Calculated properties

Q: What does r2SCAN, against HSE06's band edges give for a Fe interstitial defect in orthorhombic ZrO2 (Pca21, #29)?
A: The donor energy level below the bottom of the conduction band is 1.44 eV, the acceptor transition level relative to the valence band maximum is 4.19 eV and the ionization energy of the deepest defect level, measured from the nearer band edge is 2.62 eV.

Q: What does an optimally tuned hybrid (PBE-based, with a spin-orbit correction) give for orthorhombic ordered Ge0.25Si0.75O2 (Immm, #71)?
A: The offset of the lowest direct gap above the band gap, calculated with the optimally tuned hybrid is 0.00 eV.

Q: What does HSE06+D3 give for tetragonal CuHg2GaSe4 (I-42m, #121)?
A: The mean atomic volume is 24 Å³/atom.

Task: estimate the r2SCAN, against HSE06's band edges result for a Ni dopant on a Si site in tetragonal ordered Ge0.5Si0.5S2 (I-4, #82).
Answer: donor energy level below the bottom of the conduction band 3.05 eV, acceptor transition level relative to the valence band maximum 1.41 eV and ionization energy of the deepest defect level, measured from the nearer band edge 1.41 eV

Task: estimate the r2SCAN meta-GGA result for orthorhombic Ca3Cu4 (Immm, #71).
Answer: density 4.07 g/cc, energy relative to competing phases 23 meV/atom, cohesion energy 3.20 eV per atom and electronic DOS g(E_F) 0.46 per eV per atom

Q: What does r2SCAN+rVV10 give for the (201) surface of Y3TaN4 (Cmmm)?
A: The surface energy σ is 1.4 J/m2.

Q: What does the study of doping limits (r2SCAN+rVV10, against HSE06's band edges) give for ZnSn(BO3)2 (R-3)?
A: The E_CBM − E_pin for n-type doping is 0.774 eV and the p-type doping limit relative to the valence band maximum is 1.89 eV.

Q: What does r2SCAN meta-GGA give for orthorhombic Cu9Ta16O48 (Fmmm, #69)?
A: The E_f is -2.5 eV per atom.

Task: estimate the HSE06 hybrid DFT result for orthorhombic MgZn2Se3 (Imm2, #44).
Answer: mean atomic volume 24 Å³/atom

Q: What does r2SCAN meta-GGA give for tetragonal ScIn (P4/mmm, #123)?
A: The bulk elastic modulus is 72 GPa.

Task: estimate the r2SCAN+rVV10 result for the (110) surface of ZrRhSb (F-43m).
Answer: surface energy σ 1.9 J/m2

Q: What does r2SCANh give for RbPrTe4 (P4/nbm) (remark: 4f levels left out)?
A: The calculated VBM–CBM gap is 1.0 eV.

Q: What does r2SCAN meta-GGA give for MnFePd6 (P4/mmm)?
A: The maximum atomic magnetic moment μ_max is 4.14 μB, the net magnetization is 0.93 T, the abs((N_↑ − N_↓)/(N_↑ + N_↓)) at E_F is 45 % and the E(lowest non-FM order) − E(FM) is 67 meV per magnetic atom.

Task: estimate the r2SCAN+rVV10 result for rhombohedral LuBiTe3(0001) surface (R3m, #160) (remark: may be polar).
Answer: surface energy σ 0.2 J/m2

Task: estimate the revTPSS result for Ta2V3Si (P63/mmc).
Answer: E_f -0.4 eV per atom

Task: estimate the r2SCAN meta-GGA result for orthorhombic Ti5VIr6 (Immm, #71).
Answer: modulus of elasticity in shear 109 GPa and Young's modulus of elasticity 284 GPa

Task: estimate the r2SCAN+U result for Y3VO6 (R-3) (element: O, face: (1 1 3)).
Answer: E_f(V_O) at the surface 5.15 eV

Q: What does r2SCAN meta-GGA give for FeB-type YNi(210) surface (spin polarisation off)?
A: The surface energy σ is 1.2 J/m2.

Task: estimate the r2SCAN+rVV10 result for BiSc2O2 (I4/mmm).
Answer: elongation of the Wulff shape 1, flatness of the minimum-surface-energy crystal shape 1.127, fractional area of the dominant set of symmetry-equivalent faces on the Wulff polyhedron 33 %, weighted surface energy of the Wulff shape 1.02 J/m2, formation energy ΔE_f for a 5 nm crystallite -2.686 eV per atom and sphericity of the Wulff shape 0.94

Task: estimate the r2SCAN meta-GGA result for orthorhombic Ba2SiO4 (Pnma).
Answer: hole polaron level depth (ε_pol − E_VBM) 1.96 eV and self-trapping energy E_ST of a hole 0.72 eV

Task: estimate the r2SCAN+rVV10 result for Hg3SiS2F6 (P-3m1).
Answer: mean atomic volume 17 Å³/atom

Task: estimate the r2SCAN meta-GGA result for TaWN2 (P-6m2).
Answer: bulk elastic modulus 379 GPa

Task: estimate the r2SCAN meta-GGA result for LiSrGaN2 (C2/m).
Answer: bulk elastic modulus 95 GPa

Task: estimate the r2SCAN+U result for triclinic SrMg14FeSi8O32 (P-1, #2).
Answer: mean atomic volume 11 Å³/atom